Within PBEsol, tetragonal KLaSn$_2$O$_6$ (P4/mmm, no. 123) (+2.4% equibiaxial strain in (001)) is found to have an atomic volume of 13.8 Å^3/atom.
tetragonal CoNiSi$_4$ (P4/mmm, no. 123) (+1.5% equibiaxial strain in (001)) was studied in CHGNet 0.3.0 (machine-learned potential), where its atomic volume equals 13.1 Å^3/atom.